Within HSE06, MnIO2 (#166) is found to have a maximum absolute local magnetic moment on Mn (atomic-sphere integration) of 4.15 μ_B.
Within r²SCAN, SnAl2Ga3La3O14 (#150) is found to have a mean atoms-in-molecules (AIM) basin volume for La of 18.9 Å3, a mean atoms-in-molecules (AIM) basin volume for Ga of 8.0 Å3, a mean atoms-in-molecules (AIM) basin volume for Al of 3.5 Å3, a mean atoms-in-molecules (AIM) basin volume for Sn of 9.7 Å3 and a mean atoms-in-molecules (AIM) basin volume for O of 14.6 Å3.
Within r2SCAN + SOC, LiK5O2S (#123) is found to have a VB spin splitting of 0.00 meV, a linear-in-k valence-band spin-splitting parameter of 0.00 eV Å, a spin-splitting energy ΔE (CB) of 0.00 meV and a conduction-band spin-splitting coefficient α of 0.00 eV Å.
Within r²SCAN, TiAmNaO4 (#11) is found to have a heat of formation of -3.0 eV atom⁻¹.
Within r²SCAN, Au3VTi4 (#123) is found to have a R(450 nm) of 51 %, a R(550 nm) of 52 %, a R(633 nm) of 55 % and a R(650 nm) of 56 %.
Within r²SCAN, PtNiSc2 (#225) is found to have a heat of formation of -0.9 eV atom⁻¹.
Within r2SCAN+rVV10, AgRbS3 (#15) is found to have a mean atoms-in-molecules (AIM) basin volume for Rb of 27.8 Å3, a mean atoms-in-molecules (AIM) basin volume for Ag of 23.7 Å3 and a mean atoms-in-molecules (AIM) basin volume for S of 26.0 Å3.
Within r²SCAN, InAuLa4 (#11) is found to have a plasma energy of 2.05 eV, a Fermi-surface rms average of vF of 2.24 ×10⁵ m/s, an electrical resistivity times electron MFP of 28.3 ×10⁻¹⁶ Ω m², a minimum plasma energy ħω_p of 1.96 eV, a largest principal plasma frequency of 2.10 eV and a ρ0λ along the best axis of 26.4 ×10⁻¹⁶ Ω m².
Within r2SCAN+rVV10, CuC3H6S3I (P-1) is found to have a mean atoms-in-molecules (AIM) basin volume for Cu of 14.6 Å3, a mean atoms-in-molecules (AIM) basin volume for C of 10.6 Å3, a mean atoms-in-molecules (AIM) basin volume for H of 6.3 Å3, a mean atoms-in-molecules (AIM) basin volume for S of 25.6 Å3 and a mean atoms-in-molecules (AIM) basin volume for I of 41.6 Å3.
VTi3C3 (#63) was studied in r²SCAN, where its logarithmic volume derivative of the magnetic moment equals 3.26 and its K equals 213 GPa.
Within r²SCAN, InSc4GeN2 (#187) is found to have a modulus of rigidity of 81.4 GPa, a tensile modulus of 199 GPa, a transverse contraction ratio of 0.22, a ρ of 5.06 g/cm^3, a K of 119 GPa and a universal elastic anisotropy index of 0.01.
PdCo2CsBr8 (#148) was studied in r2SCAN+U+rVV10, where its NV (300 K) equals 4.1e+19 cm^-3, its splitting between the top valence band and the next same-spin band equals 0.36 eV and its energy distance to the opposite-spin VBM equals 0.41 eV.